First-principles data

formula & space group & functional & remark & ω$_{max}$(Γ) [cm⁻¹] \\
\hline
NbW$_3$Mo$_2$ & #74 & SevenNet-l3i5 (machine-learned potential) & without LO-TO splitting & 217 \\
AgCu$_9$ & #123 & MEAM (force field) & without LO-TO splitting & 220 \\
RhInBi & F-43m & MACE-MPA-0 (machine-learned potential) & without LO-TO splitting & 121 \\
Li$_2$TlAsS$_4$ & #121 & PET-MAD-S 1.6 (machine-learned potential) & without LO-TO splitting & 399 \\
TlCrOsO$_6$ & #149 & DFT (PBEsol) & without LO-TO splitting & 682 \\
Cu$_3$InSe$_4$ & #121 & DFT (PBEsol) & without LO-TO splitting & 230 \\
CrAsTe & P213 & PET-OMat-S (machine-learned potential) & without LO-TO splitting & 239 \\
CuBi$_3$O$_6$ & #10 & DFT (PBEsol) & without LO-TO splitting & 587 \\
CoPt$_2$Pd & #166 & EAM (force field) & without LO-TO splitting & 251 \\
Rh$_3$Zn$_2$Sb & #164 & PET-OMAD-S (machine-learned potential) & without LO-TO splitting & 204 \\
Al2NP & Cm & DFT (PBEsol) & without LO-TO splitting & 635 \\
CaSn$_2$Bi$_2$ & #166 & PET-OMat-S (machine-learned potential) & without LO-TO splitting & 129 \\
BaAu$_2$GaAl & #119 & PET-OMAD-S (machine-learned potential) & without LO-TO splitting & 230 \\
MgSn4Te5 & R-3m & PET-MAD-S 1.6 (machine-learned potential) & without LO-TO splitting & 199 \\
MoMnAs & F-43m & DFT (PBEsol) & without LO-TO splitting & 289 \\
LaMnRuP2 & I-4m2 & MACE-MPA-0 (machine-learned potential) & doubtful: it relaxed to a cell whose proportions differ from the given one's by over 8%; without LO-TO splitting & 308 \\